Simulation summary

Crystal; Case; Theory; Remark; Result
methylated amorphous SiO2 (a model of SiOCH), with 2.8 Si-CH3 and 1.4 OH per nm²; reaction O-H* + Si3H8 → O-SiH2(SiH3)* + SiH4, 1.45 nm² cell, gas at 10 Pa; transition-state theory on rev-vdW-DF2//r2SCAN+rVV10; "this method missed its lab check on sticking probabilities; one patch of a glass that a learned potential made; the slab may have a lower form; with estimated vibrations"; log10[k(250 °C)/s⁻¹] for the adsorbed precursor state reacting -3.8
bare Mo(110) slab; "reaction MoCl5 → MoCl4* + Cl* at a full inhibitor layer of methanesulfonic acid (bound by MeSO3H → CH3SO3* + ½ H2; 5.9 per nm²), less one molecule per cell,, 1.54 nm² supercell, gas pressure 10 Pa"; transition-state theory on optB88-vdW//r2SCAN+rVV10; "not checked against measurements; a higher saddle may lie on the way; an unconfirmed saddle; each molecule is taken to wait as the bound ion; the adsorbed precursor is ionized, so this holds only at about one per cell; the reference layer relaxed to a lower form; with estimated vibrations"; log10[k(400 °C)/s⁻¹] for the adsorbed precursor state reacting -5.1
a-Si₃N₄ with 4.3 NH₂/nm² and 4.3 NH/nm²; "reaction Mo(CO)6 → MoC6O6(NH2)* (in which the surface's Si-N bond parts, with what it took from the surface in brackets) at a full inhibitor layer of HCOOH (bound by HCOOH + NH2* → CHO2* + NH3; 4.3 per nm²), 1.16 nm² supercell, gas pressure 10 Pa"; transition-state theory on HSE06-D3(BJ)//r2SCAN+rVV10; "not checked against measurements; its edge-sharing tetrahedra may be unusually reactive; one patch of a glass that a learned potential made; the slab has a lower form; with estimated vibrations"; log10[k(250 °C)/s⁻¹] for the adsorbed precursor state reacting -3.1
bare W(110) slab; "reaction HfCp(NMe2)3 → Hf(C5H5)(NMe2)2* + NMe2* (HfCp(NMe2)3 = (cyclopentadienyl)tris(dimethylamido)hafnium) at a full inhibitor layer of isopropanol (bound by iPrOH → C3H7O* + ½ H2; 4.0 per nm²), less one molecule per cell,, 1.48 nm² supercell, gas pressure 10 Pa"; transition-state theory on rev-vdW-DF2//r2SCAN+rVV10; "not checked against measurements; an unconfirmed saddle; the inhibitors move aside, over an unknown barrier; with estimated vibrations"; log10[k(250 °C)/s⁻¹] for the adsorbed precursor state reacting -15.8
OH-terminated amorphous HfO₂ (6.7 OH nm⁻²); "reaction [C5H7O2]* + Hf(MeCp)2Me(OMe) → Me* + [C5H7O2]Hf(MeCp)2(OMe)* (Hf(MeCp)2Me(OMe) = methoxo(methyl)bis(methylcyclopentadienyl)hafnium) at a full inhibitor layer of acetylacetone (enol) (bound by Hacac + OH* → C5H7O2* + H2O; 3.3 per nm²), less one molecule per cell,, 1.19 nm² supercell, gas pressure 10 Pa"; transition-state theory on HSE06-D3(BJ)//r2SCAN+rVV10; "not checked against measurements; one patch of a glass that a learned potential made; with estimated vibrations"; log10[k(250 °C)/s⁻¹] for the adsorbed precursor state reacting -12.5
bare Ru(0001) slab; "reaction Hf(OtBu)4 → Hf(OtBu)3* + OtBu* (Hf(OtBu)4 = tetrakis(tert-butoxo)hafnium) at a full inhibitor layer of aniline (bound by aniline → C6H6N* + ½ H2; 1.9 per nm²), 1.57 nm² supercell, gas pressure 10 Pa"; transition-state theory on optB88-vdW//r2SCAN+rVV10; "not checked against measurements; with estimated vibrations"; log10[k(250 °C)/s⁻¹] for the adsorbed precursor state reacting 4.4
amorphous Al2O3 with 7.2 OH per nm², carrying the product of Ru(dmbd)(CO)3 → Ru(dmbd)(CO)2* + CO; reaction Ru(dmbd)(CO)2* + H2 → RuH(CO)2(dmbd·H)*, 1.11 nm² cell, gas at 10 Pa; transition-state theory on optB88-vdW//r2SCAN+rVV10; "not checked against measurements; a higher saddle may lie on the way; an unconfirmed saddle; from a constrained structure, not a true saddle; one patch of a glass that a learned potential made; the slab has a lower form"; log10[k(250 °C)/s⁻¹] for the adsorbed precursor state reacting 0.0